Simulation summary

[r²SCAN] amorphous InGaZnO4 (a-InGaZnO4), O atom (bonded to 1 In and 2 Ga; 3.48 Å from the defect) at an O vacancy (charge +2; the missing O was bonded to 3 In and 1 Zn; nearest metals Zn at 1.7 Å, In at 2.2 Å, In at 2.3 Å, Ga at 3.1 Å and Ga at 3.3 Å) (remark: not checked against measurements; a learned potential made the glass; includes a lasting rearrangement of the glass; without the cell's charged background, about 0.2 eV higher per unit of positive charge; with the core hole its sign may differ): initial-state O 1s core-level binding energy shift relative to the O average in the defect-free film = 0.01 eV, ΔE_B(O 1s, initial state) with respect to the same site in the defect-free cell = -0.16 eV